Computed values

Q: What does vdW-DF-cx give for a (11$\bar{2}$0)-cut slab of CoPt (about 8 Å thick ({110} on the underlying cubic axes), with Ir for the outermost Co)?
A: The WF is 5.35 eV.

Task: estimate the PBE result for the Ti$_{2}$MnCo (110) surface (P4/mmm, tetragonal) (8.4 Å film).
Answer: WF 4.32 eV